According to r²SCAN, hexagonal Rh3PbGe2 (P6/mmm, No. 191) has a rigidity modulus of 79 GPa and a Young's modulus E of 204 GPa.

At the r²SCAN level, rhombohedral Fe3Al7N10 (R3m, No. 160) shows a rigidity modulus of 104 GPa and a Young's modulus E of 266 GPa.

According to r²SCAN+rVV10, orthorhombic Fr4SF2 (Cmmm, No. 65) has a rigidity modulus of 7 GPa and a Young's modulus E of 19 GPa.

According to r²SCAN, orthorhombic TcRuB4 (Pmmn, No. 59) has a rigidity modulus of 245 GPa and a Young's modulus E of 585 GPa.

According to r²SCAN, rhombohedral Li3Sr2InO4 (R3m, No. 160) has a rigidity modulus of 10 GPa and a Young's modulus E of 28 GPa.

At the r²SCAN level, orthorhombic TiGe7O16 (Cmmm, No. 65) shows a rigidity modulus of 143 GPa and a Young's modulus E of 361 GPa.

According to r²SCAN, hexagonal ordered NbSe0.25S0.75 (P-6m2, No. 187) has a rigidity modulus of 99 GPa and a Young's modulus E of 250 GPa.

At the r²SCAN level, tetragonal La8Sn4O3 (P4mm, No. 99) shows a rigidity modulus of 35 GPa and a Young's modulus E of 88 GPa.